DFT results

## CuRhPt2Al4 [P4mm]
SOGGA11 results
electronic DOS in a window of about ±0.2 eV centered on the Fermi energy: 0.346 states/eV per atom

## RuCoAl [Cmcm], +1.6% biaxial strain in the (001) plane, other dimensions held
optB88-vdW results
electronic DOS in a window of about ±0.2 eV centered on the Fermi energy: 1.077 states/eV per atom
near-EF spin polarization: -38.11 %
maximum local spin moment: 1.624 μ_B

## Ba2Zn3 [Immm]
r2SCAN+D4 results
electronic DOS in a window of about ±0.2 eV centered on the Fermi energy: 0.614 states/eV per atom

## Ta3InB [Pm-3m]
optPBE-vdW results
electronic DOS in a window of about ±0.2 eV centered on the Fermi energy: 1.066 states/eV per atom
elastic modulus C11: 202.3 GPa
elastic modulus C12: 159.2 GPa
elastic modulus C44: 0.10 GPa

## SrNiCu2 [R-3m]
DFT (PBEsol) results
electronic DOS in a window of about ±0.2 eV centered on the Fermi energy: 0.491 states/eV per atom
average electron speed at the Fermi level: 4.961 10⁵ m/s
Hill shear modulus: 31.54 GPa
Hill Young's modulus EH: 82.21 GPa
elastic modulus C11: 172.3 GPa
elastic modulus C12: 60.93 GPa

## HfNb3P4 [Pm-3m]
r2SCAN-L results
remark: doubtful
electronic DOS in a window of about ±0.2 eV centered on the Fermi energy: 0.794 states/eV per atom

## NbPt [Amm2], +1% uniaxial strain along [001]
SCAN+rVV10 results
electronic DOS in a window of about ±0.2 eV centered on the Fermi energy: 0.818 states/eV per atom
E_strained − E_unstrained: 1.065 meV per atom
tension-positive uniaxial stress: 2.140 GPa

## IrGa2 [Fm-3m]
vdW-DF-C09 results
electronic DOS in a window of about ±0.2 eV centered on the Fermi energy: 0.430 states/eV per atom
average electron speed at the Fermi level: 8.706 10⁵ m/s

## Ag3CuAu2Sn2 [Amm2], on the lattice of Ag3CuNi2Sn2
DFT (PBEsol) results
electronic DOS in a window of about ±0.2 eV centered on the Fermi energy: 0.245 states/eV per atom

## NbRh2Cu [P4/mmm]
hybrid DFT (HSE06) results
electronic DOS in a window of about ±0.2 eV centered on the Fermi energy: 0.171 states/eV per atom
average electron speed at the Fermi level: 6.196 10⁵ m/s
Hill shear modulus: 109.5 GPa
Hill Young's modulus EH: 285.4 GPa
elastic modulus C11: 350.4 GPa
elastic modulus C12: 156.6 GPa

## ScAg5 [P4/mmm]
DFT (LDA) results
electronic DOS in a window of about ±0.2 eV centered on the Fermi energy: 0.408 states/eV per atom

## LaAuSb [P3m1]
DFT (r2SCAN) results
electronic DOS in a window of about ±0.2 eV centered on the Fermi energy: 0.549 states/eV per atom
average electron speed at the Fermi level: 4.229 10⁵ m/s
free-carrier plasma energy averaged over all directions: 3.265 eV
unscreened plasma energy in the basal plane: 3.125 eV
intraband plasma frequency ωp (E ∥ c): 3.529 eV
⟨ρλ⟩ (orientational average): 21.00 10⁻¹⁶ Ω m²

## CaTiPt2Ge [I-4m2]
optB88-vdW results
electronic DOS in a window of about ±0.2 eV centered on the Fermi energy: 0.743 states/eV per atom

## Sc3S2 [R-3m]
DFT (r2SCAN) results
electronic DOS in a window of about ±0.2 eV centered on the Fermi energy: 0.854 states/eV per atom
free-carrier plasma energy averaged over all directions: 2.305 eV
unscreened plasma energy in the basal plane: 2.151 eV
intraband plasma frequency ωp (E ∥ c): 2.586 eV
⟨ρλ⟩ (orientational average): 22.96 10⁻¹⁶ Ω m²
basal-plane resistivity scaling figure of merit (ρ0λ): 24.41 10⁻¹⁶ Ω m²

## ZrTi2AlB [P4/mmm]
DFT (PBEsol) results
electronic DOS in a window of about ±0.2 eV centered on the Fermi energy: 0.620 states/eV per atom
Hill shear modulus: 95.20 GPa
Hill Young's modulus EH: 230.1 GPa
elastic modulus C11: 302.4 GPa
elastic modulus C12: 51.75 GPa
elastic modulus C13: 39.14 GPa

## ZrMoN [P4/nmm]
hybrid DFT (HSE06) results
electronic DOS in a window of about ±0.2 eV centered on the Fermi energy: 0.310 states/eV per atom

## Ti2S [P6_3/mmc]
HSE12 results
electronic DOS in a window of about ±0.2 eV centered on the Fermi energy: 0.315 states/eV per atom

## SrAg2Ga [R-3m], -1.6% uniaxial strain along [1-100]
BLYP results
electronic DOS in a window of about ±0.2 eV centered on the Fermi energy: 0.519 states/eV per atom
average electron speed at the Fermi level: 6.509 10⁵ m/s

## V3Cu [Cmmm], at 10 GPa
hybrid DFT (HSE06) results
electronic DOS in a window of about ±0.2 eV centered on the Fermi energy: 0.616 states/eV per atom
average electron speed at the Fermi level: 4.511 10⁵ m/s

## SrZn2Ag3 [P6/mmm]
DFT (r2SCAN) results
electronic DOS in a window of about ±0.2 eV centered on the Fermi energy: 0.266 states/eV per atom
free-carrier plasma energy averaged over all directions: 6.299 eV
unscreened plasma energy in the basal plane: 5.338 eV
intraband plasma frequency ωp (E ∥ c): 7.878 eV
⟨ρλ⟩ (orientational average): 13.09 10⁻¹⁶ Ω m²
basal-plane resistivity scaling figure of merit (ρ0λ): 16.68 10⁻¹⁶ Ω m²

## MnCo2Ga3 [P4/mmm], -2.4% biaxial strain in the (110) plane
DFT (PBEsol) results
electronic DOS in a window of about ±0.2 eV centered on the Fermi energy: 0.439 states/eV per atom
near-EF spin polarization: -3.75 %
maximum local spin moment: 2.209 μ_B
E_strained − E_unstrained: 13.55 meV per atom
average in-plane stress (tensile positive): -8.024 GPa

## NbRhIr2 [P4/mmm]
DFT (r2SCAN) results
electronic DOS in a window of about ±0.2 eV centered on the Fermi energy: 0.379 states/eV per atom
average electron speed at the Fermi level: 6.478 10⁵ m/s

## PdAgC2 [P6_3/mmc]
MS1 results
electronic DOS in a window of about ±0.2 eV centered on the Fermi energy: 0.423 states/eV per atom

## Ti3Ni2Ga [P4/mmm]
MS-B86bl results
electronic DOS in a window of about ±0.2 eV centered on the Fermi energy: 1.017 states/eV per atom

## ZrVW [P4/nmm], on the lattice of TiVW
DFT (PBEsol) results
electronic DOS in a window of about ±0.2 eV centered on the Fermi energy: 1.111 states/eV per atom
free-carrier plasma energy averaged over all directions: 5.764 eV
unscreened plasma energy in the basal plane: 6.305 eV
intraband plasma frequency ωp (E ∥ c): 4.493 eV
⟨ρλ⟩ (orientational average): 6.339 10⁻¹⁶ Ω m²
basal-plane resistivity scaling figure of merit (ρ0λ): 5.285 10⁻¹⁶ Ω m²

## Pt5SiP [P4/mmm]
DFT (PBEsol) results
electronic DOS in a window of about ±0.2 eV centered on the Fermi energy: 0.427 states/eV per atom
Hill shear modulus: 31.65 GPa
Hill Young's modulus EH: 91.05 GPa
elastic modulus C11: 286.1 GPa
elastic modulus C12: 278.4 GPa
elastic modulus C13: 187.6 GPa

## Sc3Co2Ga [P4/mmm]
HSE03 results
electronic DOS in a window of about ±0.2 eV centered on the Fermi energy: 0.374 states/eV per atom
maximum local spin moment: 1.656 μ_B

## MgPtPdAu [Pmmm]
DFT (PBEsol) results
electronic DOS in a window of about ±0.2 eV centered on the Fermi energy: 0.600 states/eV per atom
average electron speed at the Fermi level: 4.757 10⁵ m/s
free-carrier plasma energy averaged over all directions: 5.838 eV
⟨ρλ⟩ (orientational average): 9.971 10⁻¹⁶ Ω m²

## TiAgCu [I4mm], on the lattice of ZrAgCu
hybrid DFT (HSE06) results
electronic DOS in a window of about ±0.2 eV centered on the Fermi energy: 0.388 states/eV per atom
near-EF spin polarization: 21.59 %
maximum local spin moment: 0.774 μ_B

## HfMo2Si2C5 [R3m]
r2SCAN+SOC results
remark: doubtful: the average over energy may be far from the value at the Fermi level itself, and can even change the other way
electronic DOS in a window of about ±0.2 eV centered on the Fermi energy: 0.353 states/eV per atom

## NbHf2SiC4 [P3m1], on the lattice of NbTi2SiC4
WC results
electronic DOS in a window of about ±0.2 eV centered on the Fermi energy: 0.361 states/eV per atom

## Rh2ZnSi [P4/mmm], on the lattice of Rh2ZnAl
MS-PBEl results
electronic DOS in a window of about ±0.2 eV centered on the Fermi energy: 0.351 states/eV per atom
average electron speed at the Fermi level: 4.565 10⁵ m/s